Q: What does MACE-MPA-0 (machine-learned potential) give for a neutral vacancy on the zirconium sublattice (next to 6 Se) in ZrPtSe2Te2 in P3m1 (36-atom supercell, elemental reference states) (remark: doubtful: it includes the strain energy of another functional's geometry)?
A: The defect formation enthalpy ΔH_f is 5.34 eV.

Task: estimate the DFT-HSE06 result for vanadium-site cadmium in CaV2O5 in P21/m (1 in every 8 substituted).
Answer: cell parameter a 5.047 Å, unit-cell edge length b 3.581 Å, unit cell dimension c 11.41 Å, avg. dopant–NN distance 2.003 Å and relative change in mean atomic volume 2.107 %

Task: estimate the DFT-HSE06 result for Mo substituting for Cu (2-fold site) in Cu4O3 in I41/amd (1 in 16) (remark: doubtful).
Answer: highest spin moment of any atom 3.357 μ_B

Q: What does DFT-r2SCAN give for a neutral vacancy on the beryllium sublattice in BeCu2I4 in I-42m (35 atoms per supercell)?
A: The avg. 1NN radial relaxation around the defect (+ outward, − inward) is 0.044 Å and the max. displacement of host atoms is 0.129 Å.

Task: estimate the r²SCAN+SOC result for the (010) surface of VAu in P21/m (4.1 Å film).
Answer: surface energy σ 1.67 J/m2

Q: What does DFT-PBEsol give for a (110) slab of TiCoNiGa in F-43m (slab thickness = 6.1 Å)?
A: The avg. NN distance r_NN is 2.420 Å, the slab thickness d between the centres of the outermost atoms is 4.280 Å and the separation of the closest pair of atoms is 2.332 Å.

Q: What does MS1 give for a (11-20) slab of Ti2GaC in R-3m (slab thickness = 9.1 Å)?
A: The density of states within about 0.2 eV of the Fermi energy is 0.656 states/eV per atom.

Task: estimate the DFT-PBEsol result for a neutral O vacancy (site 4 of 5) in Sr2LaMn2O7 in I4mm (48-atom cell, from the pure elements).
Answer: defect formation enthalpy ΔH_f 3.82 eV

Task: estimate the DFT-r2SCAN result for gadolinium-site calcium in zircon GdVO4 (1 in every 6 substituted).
Answer: substitutional energy 4.38 eV

Task: estimate the DFT-HSE06 result for a thin (10-10)-oriented layer of Cu5Al (thickness ≈ 8 Å, indexed as {11-20} in the underlying hexagonal cell).
Answer: computed band gap 0.00 eV

Q: What does MACE-MPA-0 (machine-learned potential) give for Y3PtIn3Sn2 in P-62m?
A: The cell volume per atom is 24.8 Å3/atom.

Task: estimate the r²SCAN+SOC result for the (11-20) surface of BaHfAs2 in R-3m (10.0 Å film).
Answer: work function Φ 3.32 eV

Task: estimate the DFT-PBEsol result for Nb2Ni3Al in P63/mmc.
Answer: heat of formation -0.36 eV per atom

Q: What does DFT-r2SCAN give for a (11-20) slab of SrCaNiZn in R3m (slab thickness = 8.3 Å)?
A: The surface energy σ is 0.72 J/m2.

Task: estimate the AM05 result for a (010) slab of RbC in Pnma (slab thickness = 7.0 Å) (remark: doubtful).
Answer: computed band gap 2.93 eV

Task: estimate the HSE12 result for a (100) slab of CaAuIn in Pnma (slab thickness = 3.6 Å).
Answer: computed band gap 0.00 eV

Task: estimate the r²SCAN+D3(BJ) result for As substituting for Se (site 5 of 6) in Sn2SSe3 in P1 (1 in 12).
Answer: cell parameter a 3.759 Å, unit-cell edge length b 6.599 Å, unit cell dimension c 12.78 Å, mean dopant-site bond length (CN = 3) 2.715 Å and relative change in mean atomic volume -0.937 %

Q: What does DD-PBE0 give for CsHgFCl2 in P21/m?
A: The computed largest energy gap near the Fermi level is 5.412 eV and the computed electronic gap between occupied and empty levels is 5.412 eV.

Task: estimate the DFT-r2SCAN result for a (001) slab of HfAs in Cmcm (slab thickness = 10.9 Å).
Answer: surface energy σ 1.88 J/m2

Q: What does AM05 give for the (110) surface of RuCoGaGe in F-43m (10.4 Å film)?
A: The density of states within about 0.2 eV of the Fermi energy is 0.517 states/eV per atom.

Task: estimate the DFT-PBEsol result for a (111) slab of CuSn2 in Fm-3m (slab thickness = 14.8 Å).
Answer: work function Φ 4.20 eV

Task: estimate the rev-vdW-DF2 result for Zr2SnMo3Se12 in P312.
Answer: heat of formation -0.63 eV per atom

Q: What does DFT-r2SCAN give for oxygen-site fluorine (site 2 of 3) in Ba2SrTaO6 in P21/c (1 in every 24 substituted)?
A: The density of states within about 0.4 eV of the Fermi energy is 0.837 states/eV per atom.

Task: estimate the PET-OMat-S (machine-learned potential) result for a neutral vacancy on the calcium sublattice (site 2 of 2) in ordered CaSn0.75Ge0.25N2 in R-3m (32-atom supercell, elemental reference states).
Answer: defect formation enthalpy ΔH_f 5.27 eV